Simulation summary

Compound, Symmetry, Case, Method, Substitution energy [eV]
tetragonal Ru4YP2, P4_2/mnm, "Ru-site Cu (CuRu), 1 in every 16 substituted", SevenNet-l3i5 (machine-learned potential), 0.3